Calculated properties

At the r2SCAN+rVV10 level, Ge2TeSe (P4/mmm) shows a formation energy from the elements of -0.1 eV atom⁻¹.

At the PBEsol+DMFT level, Ni₅Co₇ (Pmm2, no. 25) shows a computed bandgap energy of 0.0 eV.